DFT results

[PBEsol] MgScNO (P4/mmm), at 5 GPa: cell volume per atom = 10.2 Å3/atom